Calculated properties

Task: estimate the MACE-MPA-0 (machine-learned potential) result for a neutral thorium antisite on the indium site in ThPtIn [No. 189] (pure-element reservoirs, 27-atom supercell).
Answer: formation energy 1.18 eV

Q: What does r²SCAN give for ZrAg2 [No. 139]?
A: The volume is 18.8 Å³/atom.

Q: What does mTASK give for a neutral scandium antisite on the niobium site in Sc2NbZn [No. 123] (supercell of 32 atoms)?
A: The density of states within about 0.4 eV of the Fermi level is 0.726 states/eV per atom.

Q: What does HSE06 give for the (010) face of ScTi2N2 [No. 71] (t_film = 6.2 Å)?
A: The density of states within about 0.2 eV of the Fermi level is 0.290 states/eV per atom.

Q: What does r2SCAN+rVV10 give for a 2D form of WReS4 [No. 59] (1L)?
A: The cleavage energy is 0.41 J/m2.

Q: What does r2SCAN+rVV10 give for KCrSeTe [R3m]?
A: The largest spin moment on one atom is 3.216 μB.

Task: estimate the r²SCAN result for cobalt on the ruthenium site in Ba3Ru2NiO9 [No. 164] (site fraction 1/4) (remark: not the ground state; doubtful).
Answer: net spin moment of the cell 15 μB and largest spin moment on one atom 2.502 μB

Task: estimate the Stillinger-Weber (force field) result for Hg3STe2 [No. 119].
Answer: lowest optical phonon at the zone centre (negative if imaginary) 46.05 cm⁻¹

Task: estimate the r²SCAN result for the (10-10) face of Cd2HgO3 [No. 166] (t_film = 4.9 Å).
Answer: surface energy 1.22 J/m2

Q: What does GGA-PBEsol give for Pb2Ti3O8 [C2/m]?
A: The lowest optical phonon at the zone centre (negative if imaginary) is 73.03 cm⁻¹.

Q: What does GGA-PBEsol give for In2SbSe [No. 123]?
A: The bulk modulus is 59 GPa.

Task: estimate the HSE06 result for the (10-10) surface of LaAu2ZnGa2 [P-3m1] (11.4 Å film).
Answer: calculated band gap 0.00 eV

Task: estimate the HSE06 result for a neutral Fr vacancy in Fr2HCl [R-3m] (28-atom cell, from the pure elements) (remark: doubtful: it includes the strain energy of another functional's geometry).
Answer: formation energy 3.33 eV

Task: estimate the r²SCAN result for a neutral zirconium antisite on the hafnium site in ordered Hf0.75Zr0.25C [No. 221] (pure-element reservoirs, 64-atom supercell).
Answer: formation energy 0.16 eV

Q: What does PET-MAD-S 1.6 (machine-learned potential) give for Ti2PBi [P63/mmc]?
A: The bulk modulus is 108 GPa.

Task: estimate the r²SCAN result for rhenium on the cobalt site in TaCo2 [No. 227] (site fraction 1/16).
Answer: density of states within about 0.4 eV of the Fermi level 1.047 states/eV per atom, spin polarisation near the Fermi level -3.48 % and largest spin moment on one atom 1.471 μB